Computed values

Calculations on heavily silicon-doped InP (F-43m, 1.2×10²¹ dopant atoms/cm³ on 6.25% of the phosphorus sites) (non-SOC calculation, ordered array of charge-neutral dopants, undoped r2SCAN+rVV10 cell parameters) with r²SCAN (remark: not checked against measurements) yield an unfolded-band spectral weight at k_F of 68 %, a Si character of the band at the Fermi surface of 11 % and a percentage contribution of the replaced atom to the undoped band at the Fermi level of 4.6 %.
Calculations on heavily silicon-doped InP (F-43m, 1.2×10²¹ dopant atoms/cm³ on 6.25% of the indium sites) (non-SOC calculation, ordered array of charge-neutral dopants, undoped r2SCAN+rVV10 cell parameters) with LAK on r2SCAN geometries (remark: not checked against measurements) yield an unfolded-band spectral weight at k_F of 68 %, a Si character of the band at the Fermi surface of 9.3 % and a percentage contribution of the replaced atom to the undoped band at the Fermi level of 3.6 %.
With HSE06 on r2SCAN geometries, we obtain for InGaZnO4 (R3m) with Sb on 25% of the Zn sites (3.1×10²¹ cm⁻³) (crystal with Ga and Zn in separate layers, periodic array of neutral dopants, at the undoped r2SCAN lattice, site symmetry m, no spin-orbit coupling) (remark: not checked against measurements) an unfolded-band spectral weight at k_F of 65 %, a Sb character of the band at the Fermi surface of 12 % and a percentage contribution of the replaced atom to the undoped band at the Fermi level of 2.0 %.
With TASK on r2SCAN geometries, we obtain for SiC (polytype 4H, P63mc) with 3.8×10²⁰ cm⁻³ of Ga impurities at 0.781% occupancy of the Si sublattice (periodic neutral impurity centers of 3m symmetry, hexagonal site with a first shell of 4 C, pristine r2SCAN lattice vectors, non-SOC calculation) (remark: not checked against measurements; another form is close in energy, and other methods may prefer it) an unfolded-band spectral weight at k_F of 60 %, a Ga character of the band at the Fermi surface of 4.1 % and a percentage contribution of the replaced atom to the undoped band at the Fermi level of 0.2 %.
With LAK on r2SCAN geometries, we obtain for P-4m2 Si₃Ge doped with 1.5×10²¹ cm⁻³ In (4.17% of the Si sites) (ordered alloy, periodic array of neutral dopants, site beside 2 Si and 2 Ge, at the undoped r2SCAN lattice, site symmetry mm2, no spin-orbit coupling) (remark: not checked against measurements; another form is close in energy, and other methods may prefer it; the band is ill-defined at some k-points) an unfolded-band spectral weight at k_F of 65 %, an In character of the band at the Fermi surface of 12 % and a percentage contribution of the replaced atom to the undoped band at the Fermi level of 2.8 %.
Calculations on the F-43m SiGe host with bismuth incorporated at 3.12% of the germanium lattice positions (7.3×10²⁰ cm⁻³) (ordered alloy, periodically repeated neutral dopants, lattice constants fixed at the undoped r2SCAN values, no SOC) with TASK on r2SCAN geometries (remark: not checked against measurements) yield an unfolded-band spectral weight at k_F of 64 %, a Bi character of the band at the Fermi surface of 8.9 % and a percentage contribution of the replaced atom to the undoped band at the Fermi level of 1.6 %.
With LAK on r2SCAN geometries, we obtain for SiGe (F-43m) with In on 6.25% of the Si sites (1.5×10²¹ cm⁻³) (ordered alloy, periodic array of neutral dopants, at the undoped r2SCAN lattice, no spin-orbit coupling) (remark: not checked against measurements) an unfolded-band spectral weight at k_F of 64 %, an In character of the band at the Fermi surface of 11 % and a percentage contribution of the replaced atom to the undoped band at the Fermi level of 2.6 %.
With LAK on r2SCAN geometries, we obtain for heavily boron-doped ZnO (P63mc, 6.25% of the zinc replaced, 2.6×10²¹ dopant atoms/cm³) (periodically doped with neutral impurities, r2SCAN cell parameters from before doping, excluding SOC) (remark: not checked against measurements) an unfolded-band spectral weight at k_F of 66 %, a B character of the band at the Fermi surface of 2.9 % and a percentage contribution of the replaced atom to the undoped band at the Fermi level of 2.7 %.
Calculations on SiGe (F-43m) with Tl on 6.25% of the Ge sites (1.5×10²¹ cm⁻³) (ordered alloy, periodic array of neutral dopants, at the undoped r2SCAN lattice, no spin-orbit coupling) with LAK on r2SCAN geometries (remark: not checked against measurements) yield an unfolded-band spectral weight at k_F of 63 %, a Tl character of the band at the Fermi surface of 12 % and a percentage contribution of the replaced atom to the undoped band at the Fermi level of 3.6 %.
With TASK on r2SCAN geometries, we obtain for 3C-SiC:Te (F-43m, [Te] = 3.0×10²¹ cm⁻³, 6.25% of C sites) (periodically doped with neutral impurities, r2SCAN cell parameters from before doping, excluding SOC) (remark: not checked against measurements) an unfolded-band spectral weight at k_F of 65 %, a Te character of the band at the Fermi surface of 7.4 % and a percentage contribution of the replaced atom to the undoped band at the Fermi level of 1.4 %.
With r²SCAN, we obtain for heavily Te-doped Si₃Ge (P-4m2) with 2.08% substitution on the Ge sublattice (2.5×10²⁰ cm⁻³) (ordered alloy, periodically repeated neutral dopants, lattice constants fixed at the undoped r2SCAN values, no SOC) (remark: not checked against measurements) an unfolded-band spectral weight at k_F of 53 %, a Te character of the band at the Fermi surface of 9.7 % and a percentage contribution of the replaced atom to the undoped band at the Fermi level of 0.9 %.
Calculations on heavily germanium-doped GaAs (F-43m, 1.4×10²¹ dopant atoms/cm³ on 6.25% of the gallium sites) (periodically doped with neutral impurities, r2SCAN cell parameters from before doping, excluding SOC) with r²SCAN (remark: not checked against measurements; the band is ill-defined at some k-points) yield an unfolded-band spectral weight at k_F of 53 %, a Ge character of the band at the Fermi surface of 18 % and a percentage contribution of the replaced atom to the undoped band at the Fermi level of 3.7 %.
Calculations on B-doped 4H-SiC (P6₃mc, 1.0×10²¹ cm⁻³, 2.08% of C sites substituted) (ordered array of neutral impurities on quasi-cubic (k) sites, 4 nearest-neighbor Si, pure host's r2SCAN lattice, local symmetry 3m, spin-orbit coupling neglected) with LAK on r2SCAN geometries (remark: not checked against measurements; another form is close in energy, and other methods may prefer it) yield an unfolded-band spectral weight at k_F of 59 %, a B character of the band at the Fermi surface of 14 % and a percentage contribution of the replaced atom to the undoped band at the Fermi level of 1.5 %.
With HSE06 on r2SCAN geometries, we obtain for SiGe (F-43m) with Bi on 3.12% of the Si sites (7.3×10²⁰ cm⁻³) (ordered alloy, periodic array of neutral dopants, at the undoped r2SCAN lattice, no spin-orbit coupling) (remark: not checked against measurements) an unfolded-band spectral weight at k_F of 65 %, a Bi character of the band at the Fermi surface of 8.3 % and a percentage contribution of the replaced atom to the undoped band at the Fermi level of 1.5 %.
With LAK on r2SCAN geometries, we obtain for As-substituted SnO₂ (P42/mnm, Sn-site dopant fraction x = 6.25%, N_As = 1.7×10²¹ cm⁻³) (periodically doped with neutral impurities, r2SCAN cell parameters from before doping, excluding SOC) (remark: not checked against measurements) an unfolded-band spectral weight at k_F of 55 %, an As character of the band at the Fermi surface of 21 % and a percentage contribution of the replaced atom to the undoped band at the Fermi level of 3.4 %.
With LAK on r2SCAN geometries, we obtain for heavily zinc-doped GaN (P63mc, 2.78% of the gallium replaced, 1.2×10²¹ dopant atoms/cm³) (periodically doped with neutral impurities, r2SCAN cell parameters from before doping, excluding SOC) (remark: not checked against measurements) an unfolded-band spectral weight at k_F of 63 %, a Zn character of the band at the Fermi surface of 8.5 % and a percentage contribution of the replaced atom to the undoped band at the Fermi level of 0.7 %.
With LAK on r2SCAN geometries, we obtain for Al-doped 4H-SiC (P6₃mc, 3.0×10²¹ cm⁻³, 6.25% of Si sites substituted) (periodic neutral impurity centers of 3m symmetry, hexagonal site with a first shell of 4 C, pristine r2SCAN lattice vectors, non-SOC calculation) (remark: not checked against measurements; another form is close in energy, and other methods may prefer it) an unfolded-band spectral weight at k_F of 66 %, an Al character of the band at the Fermi surface of 7.6 % and a percentage contribution of the replaced atom to the undoped band at the Fermi level of 1.8 %.
Calculations on heavily antimony-doped ZnO (P63mc, 6.25% of the zinc replaced, 2.6×10²¹ dopant atoms/cm³) (periodic array of neutral dopants, at the undoped r2SCAN lattice, site symmetry 1, no spin-orbit coupling) with r²SCAN (remark: not checked against measurements; another form is close in energy, and other methods may prefer it) yield an unfolded-band spectral weight at k_F of 67 %, a Sb character of the band at the Fermi surface of 11 % and a percentage contribution of the replaced atom to the undoped band at the Fermi level of 2.6 %.
With TASK on r2SCAN+rVV10 geometries, we obtain for hexagonal 2H-MoSe₂ (P63/mmc) with Se sites 2.08% occupied by P (6.7×10²⁰ dopants/cm³) (bulk layered compound, periodic impurities in the neutral charge state, lattice vectors from r2SCAN+rVV10 before doping, SOC off) (remark: not checked against measurements) an unfolded-band spectral weight at k_F of 69 %, a P character of the band at the Fermi surface of 6.5 % and a percentage contribution of the replaced atom to the undoped band at the Fermi level of 0.5 %.